Relaxed structures from a DFT study of the aqueous cleavage of the Si-Si bond of Si(OH)2-Si on an edge of a ten-atom cage cut from silicon and capped with H, as on a (100) face (a cluster model of silicon) by F⁻ with NH4⁺; 3 further explicit waters, its parts already together

They can include metastable forms and fragments. Learned potentials proposed many of the starting structures.

The reactants' complex (1 F, 26 H, 1 N, 5 O and 10 Si atoms, singlet), relaxed in B3LYP-D4 in a continuum of water:
43
pbc="F F F"
O 2.403 1.658 -0.272
Si 0.831 1.233 0.011
O -0.236 2.31 -0.651
Si 0.443 -0.932 -0.85
Si -1.674 -1.706 -0.201
Si -1.847 -1.718 2.14
Si -0.178 -3.115 3.022
Si 1.942 -2.326 2.391
Si 2.084 -2.347 0.046
Si 2.213 -0.15 3.231
Si 0.563 1.265 2.345
Si -1.545 0.454 2.976
F -0.475 2.246 -3.144
N -3.064 2.173 -0.53
O -2.874 1.262 -3.169
O 1.52 1.166 -4.376
O 3.469 0.751 -2.542
H 2.828 1.334 -1.116
H -0.31 2.313 -1.669
H 0.533 -0.941 -2.339
H -2.737 -0.837 -0.778
H -1.896 -3.086 -0.715
H -3.191 -2.227 2.543
H -0.284 -3.147 4.508
H -0.371 -4.505 2.523
H 2.993 -3.216 2.968
H 3.434 -1.887 -0.386
H 1.91 -3.746 -0.436
H 3.566 0.366 2.879
H 2.119 -0.191 4.718
H 0.752 2.651 2.869
H -2.618 1.347 2.455
H -1.657 0.436 4.462
H -3.535 3.08 -0.443
H -3.468 1.516 0.145
H -3.164 1.8 -1.507
H -2.041 2.28 -0.355
H -2.807 0.296 -3.183
H -1.932 1.593 -3.227
H 0.731 1.566 -3.908
H 1.199 0.329 -4.743
H 3.608 -0.205 -2.459
H 2.761 0.855 -3.233

The products' complex (1 F, 26 H, 1 N, 5 O and 10 Si atoms, singlet), relaxed in B3LYP-D4 in a continuum of water:
43
pbc="F F F"
O 0.537 -1.537 -2.209
Si 0.848 0.063 -2.428
O 2.103 0.648 -1.656
Si -1.217 1.184 -2.232
Si -2.929 -0.422 -2.318
Si -3.353 -1.428 -0.24
Si -4.138 0.275 1.173
Si -2.391 1.787 1.585
Si -1.577 2.668 -0.44
Si -0.768 0.657 2.848
Si 0.141 -1.07 1.555
Si -1.537 -2.517 0.779
F 1.119 0.174 -4.056
N 2.401 2.254 0.444
O 2.244 -3.083 -0.78
O 3.827 0.335 2.017
O 3.815 -0.898 -0.426
H 1.161 -2.111 -1.691
H 0.833 -0.42 0.42
H -1.374 2.045 -3.444
H -2.6 -1.455 -3.34
H -4.211 0.218 -2.738
H -4.434 -2.442 -0.424
H -5.284 0.971 0.525
H -4.62 -0.289 2.465
H -2.907 2.938 2.384
H -0.341 3.456 -0.168
H -2.607 3.642 -0.905
H 0.309 1.596 3.27
H -1.41 0.115 4.077
H 1.151 -1.842 2.331
H -2.085 -3.233 1.967
H -0.967 -3.546 -0.132
H 2.2 1.654 -0.426
H 3.011 3.039 0.196
H 2.875 1.655 1.153
H 1.531 2.628 0.834
H 2.682 -3.741 -1.34
H 2.926 -2.383 -0.617
H 3.87 -0.209 1.192
H 3.317 -0.195 2.647
H 4.659 -0.885 -0.902
H 3.188 -0.298 -0.95

An intermediate (1 F, 26 H, 1 N, 5 O and 10 Si atoms, singlet), relaxed in B3LYP-D4 in a continuum of water:
43
pbc="F F F"
O 0.858 -1.728 -0.934
Si 0.656 -0.033 -0.983
O 1.808 1.064 -0.369
Si -1.179 0.845 -2.196
Si -3.053 -0.569 -2.107
Si -3.898 -0.749 0.072
Si -4.525 1.39 0.81
Si -2.66 2.816 0.806
Si -1.832 2.951 -1.383
Si -0.987 1.898 2.167
Si -0.321 -0.16 1.262
Si -2.188 -1.566 1.451
F 1.604 -0.047 -2.524
N 2.465 -2.931 1.022
O 4.197 -0.875 -2.214
O 4.671 -1.326 0.495
O 3.471 0.829 1.786
H 1.227 -2.1 -1.752
H 2.433 1.392 -1.036
H -0.877 1.038 -3.649
H -2.687 -1.926 -2.608
H -4.118 -0.049 -3.012
H -5.091 -1.648 0.084
H -5.592 1.943 -0.073
H -5.093 1.303 2.186
H -3.071 4.172 1.279
H -0.672 3.888 -1.416
H -2.879 3.531 -2.274
H 0.159 2.852 2.222
H -1.507 1.78 3.562
H 0.68 -0.712 2.239
H -2.7 -1.671 2.85
H -1.852 -2.955 1.017
H 1.771 -2.573 0.326
H 3.366 -2.403 0.87
H 2.613 -3.936 0.891
H 2.119 -2.76 1.972
H 4.774 -0.205 -2.609
H 3.284 -0.553 -2.379
H 4.335 -0.537 0.982
H 4.525 -1.119 -0.458
H 2.973 0.508 2.554
H 2.795 0.935 1.073

An intermediate (1 F, 26 H, 1 N, 5 O and 10 Si atoms, singlet), relaxed in B3LYP-D4 in a continuum of water:
43
pbc="F F F"
O 1.087 -0.304 -2.7
Si 1.106 1.105 -1.867
O 2.002 1.006 -0.494
Si -1.066 1.922 -1.604
Si -2.669 0.199 -1.578
Si -3.353 -0.488 0.556
Si -4.024 1.452 1.692
Si -2.11 2.712 2.186
Si -1.163 3.47 0.172
Si -0.599 1.374 3.389
Si 0.288 -0.244 1.934
Si -1.637 -1.582 1.727
F 1.961 2.166 -2.763
N 2.427 -2.89 0.347
O 3.41 -1.51 -3.112
O 0.316 -2.713 -1.484
O 4.089 -0.782 -0.562
H 1.962 -0.742 -2.929
H 1.492 0.611 0.298
H -1.305 2.696 -2.861
H -2.15 -0.946 -2.377
H -3.859 0.728 -2.306
H -4.539 -1.377 0.358
H -4.993 2.233 0.869
H -4.72 1.088 2.96
H -2.514 3.937 2.943
H 0.215 3.986 0.409
H -1.972 4.622 -0.325
H 0.461 2.303 3.897
H -1.33 0.925 4.619
H 1.027 -1.116 2.94
H -2.268 -2.081 2.993
H -1.365 -2.831 0.941
H 3.113 -2.146 0.091
H 2.11 -2.746 1.312
H 2.874 -3.81 0.277
H 1.606 -2.843 -0.308
H 3.836 -1.28 -2.253
H 3.96 -1.092 -3.793
H 0.434 -1.835 -1.907
H -0.536 -2.665 -1.023
H 4.933 -0.487 -0.188
H 3.462 -0.025 -0.477
